DFT results

Within DFT-HSE06, a (100) slab of tetragonal CaBiO2I (space group I4mm) (slab thickness = 4.0 Å) is found to have a computed smallest direct gap of 3.424 eV.
The (010) surface of CsThS2F (space group P21/m) (4.2 Å film) was studied in DFT-HSE06, where its computed smallest direct gap equals 3.663 eV.
The (010) surface of In2AlAs2Sb (space group Cm) (4.3 Å film) was studied in DFT-PBEsol, where its computed smallest direct gap equals 1.464 eV.
A nanosheet of orthorhombic Sn2ZnO3 (space group Pmmn) (thickness 1 layer) was studied in HISS, where its computed smallest direct gap equals 3.977 eV.
Within r2SCAN+SOC, monoclinic YAgSnTe3 (space group P2_1/m) is found to have a computed smallest direct gap of 1.167 eV.
A (100) slab of monoclinic MgPbSe2 (space group C2/m) (slab thickness = 10.1 Å) was studied in DFT-HSE06, where its computed smallest direct gap equals 1.112 eV.
Within optPBE-vdW, a (010) slab of orthorhombic BaBi2O6 (space group Fddd) (slab thickness = 8.1 Å) is found to have a computed smallest direct gap of 1.450 eV. Measurements on bulk BaBi2O6 (PbSb2O6 type, P-31m) find a band gap of 1.93 eV.
The (100) surface of Ag2AlBSe4 (space group I-4) (11.5 Å film) was studied in DFT-PBEsol, where its computed smallest direct gap equals 0.873 eV.
A (010) slab of monoclinic GaAlS2Se (space group Cm) (slab thickness = 7.5 Å) was studied in DFT-HSE06, where its computed smallest direct gap equals 3.092 eV.
Within DFT-PBEsol, a (100) slab of tetragonal Th2NBiO (space group I-4m2) (slab thickness = 4.1 Å) is found to have a computed smallest direct gap of 0.288 eV.
The (100) surface of Mg2ZnS2Se (space group Cmc21) (17.9 Å film) was studied in HISS, where its computed smallest direct gap equals 4.297 eV.
A (100) slab of monoclinic PtGaS (space group P2_1) (slab thickness = 11.0 Å) was studied in OFR2, where its computed smallest direct gap equals 0.425 eV.